{"compound": "Sr2MgReS6", "space_group": "I4/m", "method": "PBE", "mass per unit volume [g/cm³]": 4.382, "mean nearest-neighbour distance [Å]": 2.517, "cell parameter a [Å]": 6.540, "unit-cell parameter c [Å]": 10.25, "d_min(Re–any atom) [Å]": 2.359}
{"compound": "Cr2PAs", "space_group": "P-6m2", "system": "at 1.5 GPa", "method": "PBE", "relative volume change [%]": -1.444}
{"compound": "In2BiBr", "space_group": "Imm2", "method": "PET-OMat-S (machine-learned potential)", "remark": "doubtful: it relaxed to a cell whose proportions differ from the given one's by over 8%", "K0 [GPa]": 30}
{"compound": "Y2ScInN4", "space_group": "Cm", "system": "biaxially strained by -1% in the (001) plane", "method": "PBEsol", "computed energy band gap [eV]": 0.9}
{"compound": "Ti2MoN3", "space_group": "P-3m1", "system": "external pressure of 5 GPa", "method": "PBE", "near-Fermi-level density of states (DOS, window half-width ≈ 0.2 eV) [states/eV per atom]": 0.496}
{"compound": "Mn3SnC", "space_group": "Pm-3m", "system": "biaxially strained by -2% in the (001) plane", "method": "PET-OMat-S (machine-learned potential)", "strain energy per atom [meV/atom]": 10.33, "direction-averaged in-plane stress σip (positive for tension) [GPa]": -7.550}
{"compound": "CdSnO2", "space_group": "P4mm", "method": "rev-vdW-DF2", "ΔEf [eV/atom]": -1.1}
{"compound": "MgLaYO4", "space_group": "I4mm", "method": "PBE", "ΔEf [eV/atom]": -3.1}